First-principles data

Within SG4, α-Ti in P6_3/mmc (under +2.25% shear between [0001] and [11-20]) (remark: doubtful: the average over energy may be far from the value at the Fermi level itself, and can even change the other way) is found to have an electronic DOS in a window of about ±0.2 eV centered on the Fermi energy of 1.123 states/eV per atom.

Within LDA, NbZrCN in Pmma is found to have an electronic DOS in a window of about ±0.2 eV centered on the Fermi energy of 0.245 states/eV per atom.

Within PBEsol, Y2LaB6 in R-3m (+3% equibiaxial strain in (0001)) is found to have an electronic DOS in a window of about ±0.2 eV centered on the Fermi energy of 0.417 states/eV per atom, an E_strained − E_unstrained of 14.31 meV/atom and an average in-plane stress (tensile positive) of 5.376 GPa.

Rb2CoF4 in I4/mmm (+2% uniaxial strain along [110]) was studied in PBEsol, where its electronic DOS in a window of about ±0.2 eV centered on the Fermi energy equals 0.780 states/eV per atom, its spin polarisation near the Fermi level equals -100 %, its largest atomic spin magnetic moment equals 2.672 μ_B, its E_strained − E_unstrained equals 1.092 meV/atom and its uniaxial stress σ (positive in tension) equals 1.204 GPa.